First-principles data

formula & system & method & remark & core-level C 1s binding energy (from the vacuum level of the adsorbate-free surface, calibrated to one measured line) [eV] \\
\hline
a-SiO$_2$ functionalized with OH at 4.1 groups/nm² & C atom (in C4H10O2Si; bonded to 3 H and C; one of 2 alike) of the adsorbed product of the step O-H* + O-Si(OEt)3* → (O)2Si(OEt)2* + EtOH (earlier: Si(OEt)4 binds at O-H and loses OEt as EtOH), coverage 0.69 per nm² & r2SCAN ΔSCF on r2SCAN+rVV10 geometries & its lab check passed, but had no case like this; one small patch, and a learned potential made the glass; the surface is metastable, as it has a lower form; the product may have lower forms & 290.56 \\